Calculated properties

Within SevenNet-l3i5 (machine-learned potential), the (11-20) face of Ga<sub>2</sub>PAs (P3m1, no. 156) (5.9-Å-thick slab) is found to have a surface energy of 0.60 J/m2.